Calculated properties

rock-salt AgBr [Fm-3m] was studied in PBE+D3, where its shear modulus (VRH average) equals 9.41 GPa, its Young's modulus (Voigt–Reuss–Hill average) equals 26.33 GPa, its C11 equals 66.66 GPa, its C12 equals 32.15 GPa and its C44 equals 6.11 GPa. As measured, AgBr (Fm-3m) has a shear modulus of 9 GPa (rocksalt), a Young's modulus of 25.3 GPa, a C11 of 56 GPa (NaCl structure), a C12 of 33.8 GPa (single crystal, 293 K, ultrasonic) and a C44 of 7.24 GPa (NaCl type, single crystal, 300 K).
GaAl2As3 [I-4m2] was studied in PET-OMAD-S (machine-learned potential), where its shear modulus (VRH average) equals 36.57 GPa and its Young's modulus (Voigt–Reuss–Hill average) equals 92.61 GPa.
ZnSnO3 (zinc metastannate) [R32] was studied in DFT-PBEsol, where its shear modulus (VRH average) equals 56.12 GPa, its Young's modulus (Voigt–Reuss–Hill average) equals 151.7 GPa, its C11 equals 273.4 GPa, its C12 equals 153.8 GPa and its C13 equals 110.7 GPa.
Within PET-OMat-S (machine-learned potential), NbMoCo2 [Cmmm] is found to have a shear modulus (VRH average) of 74.59 GPa, a Young's modulus (Voigt–Reuss–Hill average) of 200.8 GPa, a ν_VRH of 0.346, a longitudinal sound speed in the polycrystalline material of 5.801 km/s, a polycrystalline shear wave velocity of 2.816 km/s and a θ_D^el of 395.3 K.
Within rSCAN, antiperovskite Sr3PbO [Pm-3m] is found to have a shear modulus (VRH average) of 35.98 GPa, a Young's modulus (Voigt–Reuss–Hill average) of 85.56 GPa, a C11 of 85.03 GPa, a C12 of 26.26 GPa, a C44 of 41.19 GPa and a ν_VRH of 0.189.
Zn2HfSnO6 [R3] was studied in DFT-PBE, where its shear modulus (VRH average) equals 75.32 GPa, its Young's modulus (Voigt–Reuss–Hill average) equals 187.6 GPa, its C11 equals 254.7 GPa, its C12 equals 92.40 GPa and its C13 equals 63.55 GPa.
ZrSiC2 [R3m] was studied in PET-OMAD-S (machine-learned potential), where its shear modulus (VRH average) equals 54.99 GPa, its Young's modulus (Voigt–Reuss–Hill average) equals 148.0 GPa, its C11 equals 271.8 GPa, its C12 equals 86.58 GPa, its C13 equals 102.1 GPa and its C33 equals 322.1 GPa.
Within SevenNet-l3i5 (machine-learned potential), V6AlIn [Pm-3] is found to have a shear modulus (VRH average) of 26.16 GPa, a Young's modulus (Voigt–Reuss–Hill average) of 73.86 GPa, a C11 of 160.6 GPa, a C12 of 129.2 GPa, a C44 of 36.82 GPa and a ν_VRH of 0.412.